Task: estimate the RPBE result for N at a vacancy of Al near Al on Hf's site in HfAl (space group Cmcm) (remark: not checked against measurements).
Answer: formation energy relative to that of interstitial N next to a vacancy of Hf -0.39 eV